Calculated properties

Task: estimate the r2SCAN ΔSCF on r2SCAN+rVV10 geometries result for a C atom (in C6H18HfN3OZn; bonded to 3 H and N; one of 6 alike) of the adsorbed product of the step Zn-O-H* + Hf(NMe2)4 → Zn-O-Hf(NMe2)3* + HNMe2 (earlier: ZnMe2 binds at O-H and loses Me as CH4, then H2O replaces the grafted group's Me with OH, releasing CH4) on α-cristobalite SiO2(101) with 4.9 single silanols per nm² (coverage 0.61 per nm²) (remark: not checked against measurements; the product may have lower forms).
Answer: core-level C 1s binding-energy shift relative to C bonded to 3 H and N in gaseous Hf(NMe2)4, a mean over 8 such atoms 0.63 eV, initial-state term of the C 1s BE shift, ref. C bonded to 3 H and N in gaseous Hf(NMe2)4 (average of 8 such atoms) 1.01 eV and relaxation part of the C 1s core-level binding-energy shift relative to C with 3 H and N neighbors in isolated gas-phase tetrakis(dimethylamino)hafnium, averaged over 8 such atoms -0.38 eV